Simulation summary

- the reaction MoHCp2* → MoCp2* + H* on Si-terminated Mo3Si(110): r2SCAN+rVV10//rev-vdW-DF2 (remark: the same calculation in rev-vdW-DF2 missed its lab check) activation energy (E_a) relative to the adsorbed reactant state 0.64 eV
- gas-phase ion-pair formation e⁻ + AlMe3(CO) → AlMe3⁻ + CO⁺ + e⁻: CCSD(T)//ωB97X-D3(BJ) (remark: not checked against measurements) E_th (thermochemical, 0 K) 14.31 eV
- a-In-Ga-Zn-O (In:Ga:Zn = 1:2:1) containing an H_i defect: HSE06 (remark: a learned potential made the glass; not checked against measurements; in r2SCAN it would probably ionise first at some sites) standard deviation among sites of the lowest barrier to a single H jump between cations, q = -1 0.44 eV
- amorphous Ga-Zn oxide (Ga:Zn = 5:1), Ga atom (bonded to 5 O; 2.75 Å from the defect) at an O vacancy holding one H (charge -1; as H on metal; the missing O was bonded to 3 Ga; nearest metals Ga at 1.5 Å, Ga at 1.7 Å, Ga at 2.1 Å, Ga at 3.2 Å and Ga at 3.4 Å): LAK on r2SCAN geometries (remark: such values missed their lab check; a learned potential made the glass; metals trap two of the electrons, and in HSE06 such forms are almost never as stable as charge +1) gallium-71 quadrupolar coupling C_Q 19.0 MHz
- amorphous SiO2 with 4.1 OH per nm², (1-ethyl-1,4-cyclohexadiene)(ethylbenzene)ruthenium adsorbed on a full inhibitor layer of butylphosphonic acid (bound by BuPO3H2 + OH* → PC4H10O3* + H2O; 3.4 per nm²), less one molecule per cell,, 1.45 nm² cell, gas at 10 Pa: transition-state theory on HSE06-D3(BJ)//r2SCAN+rVV10 (remark: not checked against measurements; one patch of a glass that a learned potential made; the slab has a lower form; with estimated vibrations) log10 of the equilibrium fractional coverage of the molecular (non-dissociated) precursor state at 250 °C, ignoring its reactions -5.7
- indium gallium zinc oxide (InGaZnO4) (#10), selenium on the oxygen site, cations ordered, energetically most favourable configuration at each charge: HSE06 (remark: not checked against measurements) algebraically smallest eigenvalue of P_ij, the elastic dipole tensor, in the 0 charge state (positive if the crystal expands) 15.5 eV, intermediate eigenvalue of the elastic dipole tensor in charge state 0 (positive for lattice expansion) 16.3 eV, maximum eigenvalue of the elastic dipole tensor P_ij for q = 0 (positive = expansive) 24.2 eV
- two-layer H-MoTe2 slab with parallel orientation and AbA-BcB stacking order, ε_xx = ε_yy = +1%, atomic planes listed from the bottom, A/B/C for anions and a/b/c for cations: rev-vdW-DF2 with spin-orbit coupling (remark: not checked against measurements) valence band edge E_v at the zone centre relative to the vacuum above the top surface -4.988 eV, proportion of the valence-band-edge state localised in layer 1 from the bottom 47 %, proportion of the valence-band-edge state localised in layer 2 from the bottom 53 %, conduction band minimum at K relative to the top vacuum level -4.133 eV, layer 1 character of the conduction-band minimum (bottom layer = 1) 100 %, layer 2 character of the conduction-band minimum (bottom layer = 1) 0.00 %
- o-hafnium dioxide (#29), hydrogen in an interstitial position, charge -1, C1 symmetry, atom: the defect's H, with 3 Hf and 5 O as neighbours: r2SCAN ω_E (stiffest axis, all other atoms clamped) 1583 cm^-1, single-atom vibrational frequency along the axis of intermediate stiffness with all other atoms frozen 1316 cm^-1, lowest vibrational wavenumber from the single-atom partial Hessian (all other atoms frozen) 1076 cm^-1
- reaction RuCp2(g) + 20 H2O(g) → Ru(s) + 10 CO2(g) + 25 H2(g): CCSD(T) with measured sublimation enthalpies reaction enthalpy at 298 K 7.64 eV
- cyclo[C(O)CCCHCHCHCHCH] adsorbed on Cu(111): rev-vdW-DF2 q_Bader(ads) -0.97 e, adsorbate-induced work function change, one adsorbate per 0.9 nm² -0.12 eV, highest harmonic vibrational frequency of the adsorbate 3054 cm^-1
- the reaction BBr3* → BBr2* + Br* on W(110): harmonic transition-state theory on RPBE//rev-vdW-DF2 (remark: the saddle is mainly another motion than the bond's breaking) 200 °C forward rate constant, log10(k/s⁻¹) 11.0, 300 °C forward rate constant, log10(k/s⁻¹) 11.3, 400 °C forward rate constant, log10(k/s⁻¹) 11.4, 300 °C reverse rate constant per site at unit coverages, log10(k/s⁻¹) -10.7, log10 of the probability of reaction per surface impingement from the gas at 300 °C -6.6
- isolated system of one neutral vanadium atom and one neutral gold atom, collision treated classically, repulsive wall only, lowest state found, as a function of relative translational energy: scalar-relativistic Hartree-Fock (remark: not checked against measurements) transport cross section at 100 eV 4.44 Å², transport cross section at 300 eV 2.79 Å², transport cross section at 1000 eV 1.58 Å², transport cross section at 3000 eV 0.858 Å²
- Mo((CH3)3CN)2(N(CH3)2)2 adsorbed on Mo(110) precovered with 3.4 N(CH3)2 per nm², 1.75 nm² of surface per periodic cell: RPBE//rev-vdW-DF2 (remark: a rough estimate, and no saddle) energy barrier for the molecule to penetrate the adlayer, relative to the gas phase 0.72 eV
- gallium(III) nitride (GaN) (#186), Ge substituting for Ga at a mixed (a+c) threading dislocation, Burgers vector b = 1/3⟨11-23⟩, ξ ∥ [0001], glide plane (1-100), most stable core structure found, defect spacing of 10.4 Å along the dislocation line: r2SCAN (remark: this method missed its lab check in Si; may not be converged with the cell's size; the clean core glided as it trapped holes) defect–dislocation binding energy at E_F = E_V + 0.5 eV, positive for attraction 0.69 eV, defect–dislocation binding energy at E_F = E_V + 1.99 eV, positive for attraction 0.89 eV
- Pca2₁ HfO2 with 6.25% Ce on the cation sites, (001)-oriented film at -1% biaxial strain, single Hf30Ce2O64 special quasirandom structure, lowest unconstrained polarization-switching path found for 32 formula units: HSE06 on r2SCAN+rVV10 geometries computed band gap (at the transition state) 4.1 eV
- Al2O3 on InP(001) with In termination, In atom (bonded to 1 H at 1.74 Å, 1 O at 2.14 Å and 2 P at 2.56 to 2.63 Å; 0.5 Å into the InP from the interface) in a stack: PBEsol ΔSCF on HSE06 geometries (remark: atoms' shifts narrowly missed their lab check; one small model of the interface) E_B − ⟨E_B⟩ for In 3d (average taken inside the InP) -0.31 eV, initial-state (IS) term of the In 3d core-level shift (CLS) with the mean line inside the InP set to zero -0.66 eV, electronic relaxation contribution to the In 3d BE shift from the average over interior indium atoms of the InP 0.35 eV
- Cu native-oxide surrogate, Cu2O(100) with 5.6 bridging OH per square nanometer, reaction O-H* + Mo(cht)(CO)3 → O-Mo(CO)3(cht·H)* (Mo(cht)(CO)3 = tricarbonyl(cycloheptatriene)molybdenum), 1.43 nm² supercell, gas pressure 10 Pa: transition-state theory on r2SCAN+rVV10 (remark: this method missed its lab check on sticking probabilities; a higher saddle may lie on the way; the product can fall back, so it assumes a further step that takes 1 s; with estimated vibrations) log10(r_net / s⁻¹) per site at 150 °C, competing reactions neglected -6.1, log10(r_net / s⁻¹) per site at 250 °C, competing reactions neglected -7.9, log10(r_net / s⁻¹) per site at 350 °C, competing reactions neglected -9.1, log10(r_net / s⁻¹) per site at 450 °C, competing reactions neglected -9.9
- Ge (Fd-3m) doped with 1.56 at.% substitutional B (6.8×10²⁰ cm⁻³), neutral dopants in a periodic supercell, undoped r2SCAN lattice parameters, without SOC, CBM taken at L: TASK on r2SCAN geometries (remark: the same calculation in HSE06 missed its lab check; the band edge that is followed isn't the host's outermost in this method) computed host band gap change from the same number of free holes alone (jellium countercharge, no dopant atoms) 0.008 eV
- bare, unpassivated (110) RuAl, C atom (in C3H9OSi; bonded to 3 H and Si; one of 3 alike) of reacted SiMe3(OMe) (split into C3H9OSi (on Al and Ru) and CH3 (on Al and Ru)), coverage 1.00 × 10¹⁴ cm⁻²: r2SCAN ΔSCF on r2SCAN+rVV10 geometries (remark: its lab check passed, but had no case like this; other products may be lower; the hole is probably overscreened in this small cell) C 1s core-electron binding energy (CEBE) from E_F on a scale anchored to one measured line 284.28 eV
- aqueous cleavage of the Si-O bond of Si(OSiH3)F2-OSiH3 (a cluster model of SiO2) by water (helped by NH4⁺), extra explicit waters: 3, etchant: 1 M, mechanism: associative: ωB97M-V/SMD//B3LYP-D4 (remark: this method missed its lab check) gas-phase electronic energy component of the Gibbs free energy of activation at 25 °C 19.2 kJ/mol, contribution of implicit solvation to the free energy of activation at 25 °C -34.9 kJ/mol, vibrational zero-point term in the activation Gibbs energy at T = 25 °C 9.2 kJ/mol, ΔH_therm contribution to ΔG‡(25 °C) -3.6 kJ/mol, entropic barrier −TΔS‡ at 25 °C 65.3 kJ/mol
- gaseous bis(bis(trimethylsilyl)amido)germanium (Ge(hmds)2), Ge atom (bonded to 2 N), isolated molecule: HSE06 ΔSCF on r2SCAN+rVV10 geometries (remark: a 3p hole stands in for the 3d one) Ge 3d5/2 BE (vs. E_vac, one-point calibration to experiment) 35.81 eV, Ge 3d5/2 XPS peak shift in binding energy, referenced to Ge with 4 bonded H neighbours in GeH4 vapour -1.04 eV
- biaxially strained H-covered Si(001)-(2×1), ε = −1.5%, reaction Sn (second layer) + Si (top layer) → Sn (top layer) + Si (second layer) (direct exchange between the top two layers; the two bonded atoms swap places directly, with no adatom or vacancy to help), cell cross-section 2.29 nm² parallel to the surface: HSE06-D3(BJ)//r2SCAN+rVV10 with a ωB97M-V cluster correction (remark: not checked against measurements) activation energy 3.37 eV, activation energy of the reverse reaction 3.34 eV
- elementary step O3* → O2* + O* on O-covered Ir(111) with 5.8 preadsorbed O atoms per nm², 1.03 nm² of surface per periodic cell: r2SCAN+rVV10//rev-vdW-DF2 (remark: the same calculation in rev-vdW-DF2 missed its lab check on clean surfaces' barriers; no saddle was found on the path) highest energy on the proposed pathway, referenced to products adsorbed on separate slabs 1.92 eV, E_max(proposed path) − E(gas-phase reactant) -2.87 eV
- an As dangling bond (backed by two Ga and one As) near the interface of Al2O3 on As-terminated GaAs(001), 1.2 Å into the GaAs from interface 1, the upper As-terminated (001) face of GaAs against Al2O3, total charge 0, reaction: As• + H2 → As-H + H: LC-ωPBE (remark: one path at one site in one model; the dangling bond's spin starts on another atom; a route with other bond changes is lower; the released atom ends up bonded, not free; not checked against measurements) apparent activation energy relative to the separated neutral dangling bond and gas-phase H2 0.37 eV
- isolated system of one neutral oxygen atom and one neutral lanthanum atom, lowest-energy state found, with respect to the isolated atoms: scalar-relativistic r2SCAN (remark: not checked against measurements; r2SCAN's free La atom has a configuration that isn't the lowest in CCSD(T)) interatomic potential at 1.4 Å -2.167 eV, interatomic potential at 1.5 Å -5.421 eV
- hydroxylated α-Al2O3(0001) surface with 15.3 bridging OH groups per nm², ordered monolayer of the aminosilane C14H16F17NSi (O-H* + R-SiMe2(NMe2) → O-SiMe2R* + HNMe2, R = 1H,1H,2H,2H-perfluorodecyl): r2SCAN+rVV10 on rev-vdW-DF2 geometries (remark: not checked against measurements; a small difference, which magnifies errors) reaction energy per additional molecule as coverage goes from 2.04 to 2.56 nm⁻² (negative if favourable) -1.1 eV, reaction energy per additional molecule as coverage goes from 2.56 to 3.41 nm⁻² (negative if favourable) 5.1 eV
- the gas-phase dissociative electron attachment e⁻ + WH5 → WH4⁻ + H: r2SCAN-D4//ωB97X-D3(BJ) (remark: not checked against measurements) E_th (thermochemical, 0 K) 1.45 eV
- SiH2Cl* → SiHCl* + H* step on the Si-terminated IrSi(011) slab (axes b < a < c): RPBE//rev-vdW-DF2 (remark: not checked against measurements) reaction energy with each species adsorbed separately -0.24 eV
- (-121) twin boundary of monoclinic ZrO2: HSE06 (remark: from thin grains and few k-points, so it can be tenths of an eV off; the two grains' band edges are offset, which narrows the gap; a lower structure may exist) computed Eg 5.06 eV, highest occupied level relative to the bulk valence band maximum 0.00 eV, lowest empty level relative to the bottom of the bulk conduction band 0.18 eV
- hydrogen-covered Si0.75Ge0.25 (001) surface with 2×1 periodicity, apart from the reaction site, reaction SiHCl3(g) → SiHCl2* + Cl* (dissociative adsorption) at the two atoms of one dimer (bare Si and bare Si), cell cross-section 2.41 nm² parallel to the surface: RPBE//r2SCAN+rVV10 (remark: not checked against measurements; one random arrangement of the alloy) adsorption energy before reaction, E(adsorbed) − E(separated) 0.14 eV, reaction energy from separated reactants to product -1.51 eV
- (NH2 + H)/Si(100)-(2×1) with one pair on every dimer and all pairs oriented alike along the row, band of the Si-H stretch of SiH bonded to three Si (one mode per cell) at the reacting site before the step N-H* + SiMe3(NMe2) → N-SiMe3* + HNMe2, cell covering 1.2 square nanometres: PBEsol (remark: not checked against measurements; rough, from few k-points) IR intensity per cell summed over both in-plane directions 38 km/mol
- adsorbed AlBr3 on the Al-terminated γ-TiAl(110) surface: optB88-vdW//rev-vdW-DF2 (remark: the same calculation in rev-vdW-DF2 missed its lab check) ΔE_ads (negative for stable adsorption) -2.10 eV, reaction energy of formation from solid aluminum, gaseous HBr and gaseous H2 -5.36 eV